First-principles data

| Formula | Case | Method | Remark | ΔG_ads (harmonic approximation, 200 °C, 10 Pa) [eV] | ΔG_ads (harmonic approximation, 300 °C, 10 Pa) [eV] | ΔG_ads (harmonic approximation, 400 °C, 10 Pa) [eV] |
|---|---|---|---|---|---|---|
| Al(iPr-amd)(C2H5)2 adsorbed on Al/Cu-terminated η2-CuAl(001) (axes b < c < a) | iPr-amd: N,N'-diisopropylacetamidinate | r²SCAN+rVV10//rev-vdW-DF2 | the same calculation in rev-vdW-DF2 missed its lab check on binding energies; some starts fell apart, so it may be short-lived | 0.49 | 0.88 | 1.25 |